Calculations on the HfCl2(NCO)⁻ + Cl dissociation channel of electron attachment to an isolated HfCl3(NCO) molecule with PBE0-D3(BJ)//ωB97X-D3(BJ) (remark: not checked against measurements) yield a thermochemical threshold at 0 K of 4.00 eV.

With transition-state theory on rev-vdW-DF2//r²SCAN+rVV10, we obtain for the reaction Ru(chd)(CO)3 → Ru(chd)(CO)2* + CO* (Ru(chd)(CO)3 = tricarbonyl(1,3-cyclohexadiene)ruthenium) on clean W(110) (1.13 nm² cell, gas at 10 Pa) (remark: this method missed its lab check on sticking probabilities; the product can fall back, so it assumes a further step that takes 1 s) a log10 of the net rate per site in s⁻¹ at 150 °C, ignoring competing reactions of 2.8, a log10 of the net rate per site in s⁻¹ at 250 °C, ignoring competing reactions of 2.4, a log10 of the net rate per site in s⁻¹ at 350 °C, ignoring competing reactions of 2.1 and a log10 of the net rate per site in s⁻¹ at 450 °C, ignoring competing reactions of 1.9.

With HISS, we obtain for an Al substitutional (AlC) in diamond (C) (net spin 1 μB at charge 0 and 0 μB at charge -1) (remark: this method missed its lab check) an acceptor ionization energy (0/−1) of 1.09 eV and an E_CBM - E(0/−1) of 4.92 eV.

With PBEsol on r²SCAN+rVV10 geometries, we obtain for a substrate-free ZrO2 film 8 cation layers thick, cut parallel to the (-101) plane of the monoclinic P21/c crystal (with 1 × (O added as a peroxide) on each face per 35 Å² cell) (remark: not checked against measurements) a surface energy per unit area (mean of both faces, relative to the crystal and free O2 at 0 K) of 1.4 J/m2, a relative energy (references: bulk monoclinic P21/c and free O2, 0 K) of 380.7 meV per cation, an energy of the peroxide-bearing film minus that of the bare film and the O2 consumed, per added O of 0.083 eV and an absolute vacuum-level difference between the two surfaces of 1.05 eV.

Calculations on amorphous quaternary In-Ga-Zn-O oxide, In:Ga:Zn = 1:3:2 by atom count with r2SCAN (remark: a learned potential made the glass) yield a share of linked metal-oxygen polyhedra that share a corner of 86 %, a share of linked metal-oxygen polyhedra that share an edge of 14 % and a share of linked metal-oxygen polyhedra that share a face of 0 %.

With rev-vdW-DF2, we obtain for atomic P adsorbed on Si-terminated hexagonal MoSi2(10-11) a closest P(ads)–Si(surf) contact of 2.32 angstrom and a closest P(ads)–Mo(surf) contact of 2.72 angstrom.

Calculations on V_O near the a-HfO2/a-In2O3 interface (6.5 Å into the amorphous In2O3 from interface 2, total charge +1, reaction: H in the O vacancy → the vacancy + H on a nearby anion) with r2SCAN (remark: one path at one site in one model; not checked against measurements) yield an E_a,fwd of 1.11 eV, an E_TS − E_FS of 1.89 eV and a reaction energy, ΔE of -0.79 eV.

With RPBE//rev-vdW-DF2, we obtain for the reaction Ni(cyclo[CCHCHCHCH])(CH2CHCH2)* → Ni(CH2CHCH2)* + cyclo[CCHCHCHCH]* on Al/Ni-terminated NiAl(110) an activation energy (E_a) relative to the adsorbed reactant state of 0.61 eV.

With rev-vdW-DF2//r²SCAN+rVV10, we obtain for the reaction AlI2* + F* + SiI4(g) → AlI3* + SiFI3(g) at a top Al atom (originally bonded to 5 F) on α-AlF3(01-12) (CN = 5 site) (1.92 nm² cell) (remark: not checked against measurements; a state may be metastable) a reaction energy of ligand uptake of 0.88 eV.

With DD-r²SCAN, we obtain for N on the O site (NO) in monoclinic HfO2 (#14) (on the O site with 3 Hf neighbours at a mean 2.08 Å, net spin 0 μB at charge +5 and 1 μB at charge +4) (remark: it has rearranged away from the named sites; an unsure charge correction; the host also self-traps holes; such barriers missed their lab check, and real ones can be far lower) a classical hole trapping barrier from configuration-coordinate potential energy curves, defect charge +4 before capture of 0.08 eV and a hole capture barrier from Marcus theory (initial charge state +4) of 0.08 eV.

Calculations on the gas-phase dissociative ionization e⁻ + GeMe3Et → GeMe3⁺ + C2H5 + 2 e⁻ with r²SCAN-D4//ωB97X-D3(BJ) (remark: not checked against measurements) yield a thermochemical threshold at 0 K of 9.34 eV.

With r²SCAN on HSE06 geometries, we obtain for Ni on Si's site in diamond cubic Si (Fd-3m) (charge -1, spin 1/2, about Cs symmetry, nucleus: Ni with 4 Si at 2.23 to 2.27 Å, part of the defect and with the most spin) (remark: not checked against measurements; not the lowest state that a search found; the ground state is unsure) a ⁶¹Ni quadrupole coupling constant of -36.8 MHz.